With harmonic transition-state theory on RPBE//rev-vdW-DF2, we obtain for the reaction MoCp2Cl2* → Mo(cyclo[CCHCHCHCH])CpCl2* + H* on Mo(110) precovered with 1.7 (Cp) per nm² (1.75 nm² cell) (remark: the barrier may be too low, as DFT didn't follow the whole path; any barrier to entering the layer is left out; may be too fast, as any rise to the separated fragments isn't counted) a decadic logarithm of the reactive sticking coefficient at 300 °C in the absence of blocking by the layer of -6.7. Calculations on the reaction Rh(acac)(cod)* → Rh(CH3C(O)CHC(CH2)O)(cod)* + H* on Rh(211) precovered with 11.2 H per nm² (1.78 nm² cell, acac: acetylacetonate, cod: 1,5-cyclooctadiene) with harmonic transition-state theory on optB88-vdW//rev-vdW-DF2 (remark: the same calculation in rev-vdW-DF2 missed its lab check on clean surfaces' barriers; any barrier to entering the layer is left out; may be too fast, as any rise to the separated fragments isn't counted) yield a decadic logarithm of the reactive sticking coefficient at 300 °C in the absence of blocking by the layer of 0.0. Calculations on the reaction Si3H8* → SiH3SiH2* + SiH3* on Si-terminated C54-TiSi2(111) precovered with 4.4 CH3CH(CH3)O per nm² (1.36 nm² cell) with harmonic transition-state theory on optB88-vdW//rev-vdW-DF2 (remark: the same calculation in rev-vdW-DF2 missed its lab check on clean surfaces' barriers; the layer has a lower arrangement that the search missed; the saddle has no imaginary mode on a rigid slab; the surface itself rearranges; counts from the reactant's rearranged layer; the top may be too high, as its layer is in a higher form than the reactant's; the search may have missed a lower arrangement of the layer) yield a decadic logarithm of the reactive sticking coefficient at 300 °C in the absence of blocking by the layer of -26.2. Calculations on the reaction N2H4* → 2 NH2* on Ir(111) precovered with 2.5 Me-amd per nm² (1.61 nm² cell, Me-amd: N,N'-dimethylacetamidinate) with harmonic transition-state theory on RPBE//rev-vdW-DF2 (remark: any barrier to entering the layer is left out) yield a decadic logarithm of the reactive sticking coefficient at 300 °C in the absence of blocking by the layer of -7.2. Calculations on the decomposition of Si2H6* to SiH3SiH2* + H* over silicon-terminated Mo3Si(110) with preadsorbed oxygen (17.0 atoms/nm²) (1.35 nm² cell) with harmonic transition-state theory on optB88-vdW//rev-vdW-DF2 (remark: the same calculation in rev-vdW-DF2 missed its lab check on clean surfaces' barriers; the layer has a lower arrangement that the search missed; the barrier may be too high, as the path starts above the reactants' lowest state; the surface itself rearranges; counts from the reactant's rearranged layer; the top may be too high, as its layer is in a higher form than the reactant's; the search may have missed a lower arrangement of the layer; may include a further rebuilding of the surface) yield a decadic logarithm of the reactive sticking coefficient at 300 °C in the absence of blocking by the layer of -36.4. Calculations on the reaction SiH4* → SiH3* + H* on Si-terminated tetragonal WSi2(112) precovered with 14.5 Si per nm² (1.24 nm² cell) with harmonic transition-state theory on optB88-vdW//rev-vdW-DF2 (remark: the same calculation in rev-vdW-DF2 missed its lab check on clean surfaces' barriers; the surface itself rearranges; the layer rearranges into a lower form than its reference; the search may have missed a lower arrangement of the layer) yield a log10 of the reactive sticking coefficient at 300 °C of -1.7. With harmonic transition-state theory on RPBE//rev-vdW-DF2, we obtain for the reaction Ru(CH3)Cp(CO)2* → Ru(CH3)Cp(CO)* + CO* on Ru(0001) precovered with 6.3 CH3 per nm² (1.59 nm² cell) (remark: the layer rearranges into a higher form than its reference, and a lower one may exist; the search may have missed a lower arrangement of the layer; any barrier to entering the layer is left out; may be too fast, as any rise to the separated fragments isn't counted) a decadic logarithm of the reactive sticking coefficient at 300 °C in the absence of blocking by the layer of -25.0. With harmonic transition-state theory on optB88-vdW//rev-vdW-DF2, we obtain for Si3H8* → SiH3SiHSiH3* + H* over RuSi(110) in the CsCl structure type, Ru/Si-terminated, carrying 3.1 PF3/nm² (0.97 nm² cell) (remark: the same calculation in rev-vdW-DF2 missed its lab check on clean surfaces' barriers) a decadic logarithm of the reactive sticking coefficient at 300 °C in the absence of blocking by the layer of 0.0. Calculations on the reaction IrCl(CO)3* → IrCl(CO)2* + CO* on Si-terminated IrSi(011) (axes b < a < c) precovered with 7.6 CH3 per nm² (1.57 nm² cell) with harmonic transition-state theory on rev-vdW-DF2 (remark: this method missed its lab check on clean surfaces' barriers; the layer rearranges into a higher form than its reference, and a lower one may exist; any barrier to entering the layer is left out; may be too fast, as any rise to the separated fragments isn't counted) yield a decadic logarithm of the reactive sticking coefficient at 300 °C in the absence of blocking by the layer of -9.1. With harmonic transition-state theory on rev-vdW-DF2, we obtain for the reaction Si2H6* → SiH3SiH2* + H* on Si-terminated NbSi2(10-12) precovered with 3.9 N(CH3)2 per nm² (1.53 nm² cell) (remark: this method missed its lab check on clean surfaces' barriers; the layer rearranges into a higher form than its reference, and a lower one may exist) a decadic logarithm of the reactive sticking coefficient at 300 °C in the absence of blocking by the layer of -1.1. Calculations on the reaction NiCp(NO)* → Ni(Cp)* + NO* on Ni/Si-terminated NiSi(111) precovered with 5.2 CH3 per nm² (1.16 nm² cell) with harmonic transition-state theory on rev-vdW-DF2 (remark: this method missed its lab check on clean surfaces' barriers; the layer rearranges into a higher form than its reference, and a lower one may exist; may be too fast, as any rise to the separated fragments isn't counted) yield a decadic logarithm of the reactive sticking coefficient at 300 °C in the absence of blocking by the layer of -2.1. With harmonic transition-state theory on RPBE//rev-vdW-DF2, we obtain for the SiH2I2* → SiH2I* + I* step on Si-terminated t-MoSi2(112) at a CO precoverage of 9.7 nm⁻² (1.24 nm² cell) (remark: the layer has a lower arrangement that the search missed; the barrier may be too high, as the path starts above the reactants' lowest state; the surface itself rearranges; counts from the reactant's rearranged layer; the top may be too high, as its layer is in a higher form than the reactant's; may include a further rebuilding of the surface) a decadic logarithm of the reactive sticking coefficient at 300 °C in the absence of blocking by the layer of -30.6.